PBEsol ΔSCF on r2SCAN+rVV10 geometries gives a Si atom (bonded to 2 H, and to O of the surface) of intact adsorbed SiH2 on OH-terminated α-cristobalite SiO2(101) bearing 4.9 single Si–OH groups per square nanometer (surface concentration Γ = 0.61 nm⁻²) (remark: not checked against measurements; at best metastable, as a reacted form is lower) a shift in Si 2p3/2 core ionisation energy relative to silicon attached to 2 H in SiH2 gas of -2.30 eV.
RPBE ΔSCF on r2SCAN+rVV10 geometries predicts that a Si atom (bonded to 2 Cl, and to Co and Si of the surface) of intact adsorbed SiCl2 on CoSi2(111) (bare, Si-Co-Si termination) (surface concentration Γ = 0.91 nm⁻²) (remark: not checked against measurements) has a ΔEB(Si 2p3/2) relative to Si bound to 2 Cl in SiCl2(g), with the adsorbate-free work function φ added to the Fermi-referenced EB of -3.34 eV.